r²SCAN run on MgGeSe3 (space group C2/m) finished: bulk modulus = 46 GPa
r²SCAN run on GaAl3N4 (space group Pm) finished: shear modulus = 127 GPa, Young's modulus = 317 GPa
r²SCAN run on Co3Si2P4 (space group P21/c), (102) face finished: work function = 5.1 eV
r²SCAN run on YCuGaSi (space group Cmcm) finished: volume = 17 Å³ per atom
r²SCAN+rVV10 run on ScTiTe (space group Pnma) finished: volume = 20 Å³ per atom
r²SCAN's bands fitted to HSE06's (with spin-orbit coupling) run on Bi2SeS2 (space group R3m) finished: band gap of the bands used, in HSE06 with spin-orbit coupling = 0.39 eV
r²SCAN+U run on Cs5NiO2(O2)2 (space group P1), temperature: 300 (remark: without scattering by spins) finished: lattice thermal conductivity in its best direction at 300 K by the Boltzmann equation in r2SCAN+U = 2.52 W/(m K), mean lattice thermal conductivity with one isotope of each element at 300 K by the Boltzmann equation in r2SCAN+U = 1.29 W/(m K), lattice thermal conductivity along a at 300 K by the Boltzmann equation in r2SCAN+U = 2.52 W/(m K), lattice thermal conductivity along b at 300 K by the Boltzmann equation in r2SCAN+U = 0.56 W/(m K), lattice thermal conductivity along c at 300 K by the Boltzmann equation in r2SCAN+U = 0.43 W/(m K)
r²SCAN+U run on β-NaFeO2 finished: shear modulus = 29 GPa, Young's modulus = 77 GPa
GGA-PBEsol run on CaLa3In2 (space group P4/mmm) finished: shear modulus = 20 GPa, Young's modulus = 51 GPa
HSE run on Lu2Si2O7 (space group P41212) finished: net moment = 0.0 μB per atom
r²SCAN+rVV10 run on Cs2TlAs7 (space group P212121) finished: volume = 33 Å³ per atom
GGA-PBEsol run on Zr5BSb3 (space group P63/mcm) finished: energy of formation = -0.9 eV per atom
r²SCAN run on ScTiSbO6 (space group P312) finished: energy of formation = -2.8 eV per atom
HSE run on K3InP2 (space group Ibam) finished: net moment = 0.0 μB per atom
HSE06+D3 run on GeSe2 (space group I41/a) finished: calculated band gap = 2.1 eV [experiment: GeSe2 (amorphous): optical gap 2.1 eV (298 K)]
r²SCAN run on K4Ni3Si12P8 (space group Pm-3n) finished: bulk modulus = 80 GPa
r²SCAN+rVV10 run on KNbS2 (space group P-6m2) finished: bulk modulus = 81 GPa
r²SCAN+U run on Mg3NiO4 (space group Pm-3m), temperature: 300 finished: share of the heat-carrying phonons' scattering that is by four-phonon collisions at 300 K by the Boltzmann equation in r2SCAN+U = 5.9 %, free path beyond which half of the heat is carried at 300 K by the Boltzmann equation in r2SCAN+U = 204.7 nm
Meep, on r²SCAN+rVV10 run on HfRu2Ir2Ga3 (space group R3m) finished: contrast of the mask's dense lines = 96.1 %, mask's difference in best focus between two pitches = 5.4 nm
r²SCAN+U, with HSE06's ε∞ run on SrMn(CO3)2 (space group R32) finished: highest vibration at Γ, with the longitudinal shift = 1563 cm⁻¹
HSE06+D3 run on MnHfSi2Se6 (space group R3) finished: calculated band gap = 1.7 eV
r²SCAN+rVV10 with independent particles and HSE06's gap, where absorption reaches 1 per μm run on BaCu2O4 (space group Cmmm) (remark: by direct transitions alone, 0.53 eV above the indirect gap) finished: photon energy at which absorption reaches 1 per μm = 3.19 eV
r²SCAN+rVV10 run on GeTeS2 (space group Pbcm) finished: net moment = 0.0 μB per atom
Boltzmann equation in r²SCAN+D4, with Cd's mass set to 65.4 run on Tm2CdO2Cl4 (space group P-3m1), temperature: 300, mass of: Cd, mass: 65.4 finished: mean lattice thermal conductivity at 300 K by the Boltzmann equation in r2SCAN, with one element's mass changed = 7.25 W/(m K), lattice thermal conductivity in its best direction at 300 K by the Boltzmann equation in r2SCAN, with one element's mass changed = 10.68 W/(m K), lattice thermal conductivity in its worst direction at 300 K by the Boltzmann equation in r2SCAN, with one element's mass changed = 0.40 W/(m K), ratio of the best direction's lattice thermal conductivity to the worst's at 300 K by the Boltzmann equation in r2SCAN, with one element's mass changed = 26.86, mean lattice thermal conductivity with one isotope of each element at 300 K by the Boltzmann equation in r2SCAN, with one element's mass changed = 7.31 W/(m K), mean width of the phonons, as a share of their frequency, at 300 K by the Boltzmann equation in r2SCAN, with one element's mass changed = 2.00 %